Simulation summary

D019 Al3Y(0001) with a flat, clean surface, 1×1 lateral periodicity
functional: r2SCAN meta-GGA
remark: not checked against measurements
fraction of electron reflection that is interband: 0.20

Si(100)-(2×1), with one H on each dimer atom, etch step (*Si)2(*SiH)SiF + HCl(g) → (*Si)2SiClF + *SiH2 (HCl breaking the Si-Si dimer bond), 1.18 nm² cell
functional: r2SCAN+rVV10
ΔZPE of activation from the adsorbed state: -0.07 eV
ZPE correction to the transition-state energy (vs. separated reactants): -0.02 eV
ΔZPE_ads (before reaction): 0.04 eV
zero-point energy correction to the reaction energy, from separated reactants to product: 0.07 eV

H-containing amorphous SiOCN (11 at.% H, simulated as Si40O40N18C10H14), reaction Si-C + HF → Si-F + H-C of one molecule with one Si-C bond, one typical scissile bond of 1.88 Å, first coordination shell of the attacked Si: 2 O, 1 N, 1 C, of the leaving C: 2 H, 2 Si at 106°, 106° and 129° from the bond
functional: PBE0-D3(BJ) on r2SCAN+rVV10 geometries
remark: the glass is a bond-switching model
theoretical band gap at Γ of the host cell before the molecule is added: 6.04 eV
theoretical zone-center band gap of the supercell with the intact molecule next to the reaction site: 5.96 eV
theoretical Eg(Γ) at the transition state: 5.90 eV
theoretical Γ-point electronic gap of the cell in the reaction's final state: 6.05 eV

HZO [Cmmm], Ti_Zr center
functional: r2SCAN meta-GGA
Q_Bader(Ti), q = +2: 2.35 e
Q_Bader(Ti), q = 0: 2.40 e
Q_Bader(Ti), q = -1: 2.07 e
Q_Bader(Ti), q = -2: 1.75 e

gas-phase reaction Mg(dmae)2 → Mg(dmae) + dmae, dmae: 2-dimethylaminoethoxo
functional: a collision-limit estimate on r2SCAN-D4//PBE0-D3(BJ)
remark: not checked against measurements
upper bound on log10(k∞/s⁻¹) at 200 °C: -27.3
upper bound on log10(k∞/s⁻¹) at 300 °C: -18.8
upper bound on log10(k∞/s⁻¹) at 400 °C: -12.8

aqueous process yielding Si(OH)2(OSiH3)(OC(O)(CH3)) + SiH3(OH) from CH3COOH + Si(OH)2(OSiH3)2, in pure water, 1 M undissociated molecules, continuum solvation only
functional: PBE0-D3(BJ)/SMD//B3LYP-D4
remark: checked against only a few measurements
Gibbs free energy of reaction at 25 °C: 30.5 kJ mol⁻¹

initially unpassivated NiAl(110) with chlorine adsorbed to an areal density of 13.0 atoms/nm², removal of one surface atom as NiCl2(g), surface area of 0.92 nm² per cell
functional: RPBE//r2SCAN+rVV10
remark: not checked against measurements; a rebuilt layer, which a real surface needn't reach; an upper bound; r2SCAN+rVV10's magnetism here may be an artefact
ΔE_rem (minimum over sites found, any ligands supplied by the surface): 2.11 eV

BCl3 on α-cristobalite SiO2(101) with 2.4 trimethylsiloxy and 2.4 OH groups per nm², intact molecule, surface coverage 0.61 nm^-2
functional: ωB97M-V//r2SCAN+rVV10
remark: not checked against measurements; distant slab atoms move, so it may depend on the cell's size; one of several forms of this termination; at best metastable, as a reacted form is lower in r2SCAN+rVV10
adsorption energy (negative if bound): -0.67 eV

β-silicon nitride, Au_Si center, μ_tot(q = -1) = 0 μB, μ_tot(q = -2) = 1 μB, q = -2 in a metastable atomic configuration
functional: r2SCAN + one-dimensional multiphonon theory with HSE06 coupling
remark: the spin is unsure; other routes probably dominate; such values missed their lab check badly, and real capture can be far faster
hole trapping cross-section at room temperature, direct multiphonon mechanism, trap charge -2 before capture: 3.2e-19 cm²

amorphous HfO2 between TiN(001) electrodes, N atom (bonded to 5 Ti at 2.11 to 2.23 Å and 1 Hf at 2.13 Å; in the electrode's outer plane) in a stack
functional: r2SCAN ΔSCF
remark: atoms' shifts narrowly missed their lab check; one small model of the interface; the stack has a lower, rebuilt form
EB(N 1s) relative to EF, calibrated to one measured peak: 397.32 eV
N 1s BE shift vs. the electrode-interior average: 0.19 eV

non-crystalline In–Ga–Zn oxide with [In]:[Ga]:[Zn] = 1:1:2, O atom (bonded to 2 In, 1 Ga and 1 Zn; 3.71 Å from the defect) at interstitial H (charge -1; as a hydroxyl; nearest metals Ga at 2.4 Å, In at 2.6 Å, Zn at 2.9 Å, Ga at 3.1 Å and Ga at 3.3 Å)
functional: HSE06 on r2SCAN geometries
remark: such values missed their lab check; a learned potential made the glass; metals trap two of the electrons, and in HSE06 such forms are almost never as stable as charge +1; includes a lasting rearrangement of the glass; the sign means little, as η is near 1
¹⁷O QCC (C_Q): -3.45 MHz

non-crystalline In–Ga–Zn oxide with [In]:[Ga]:[Zn] = 1:4:1, In atom (bonded to 6 O; to 5 O without the defect; 2.86 Å from the defect) at interstitial H (charge -1; as a hydroxyl; nearest metals Ga at 2.6 Å, In at 2.7 Å, In at 2.8 Å, In at 2.9 Å and Zn at 2.9 Å)
functional: LAK on r2SCAN geometries
remark: such values missed their lab check, which had only other elements; a learned potential made the glass; metals trap two of the electrons, and in HSE06 such forms are almost never as stable as charge +1; includes a lasting rearrangement of the glass
¹¹⁵In quadrupolar coupling constant C_Q: -204 MHz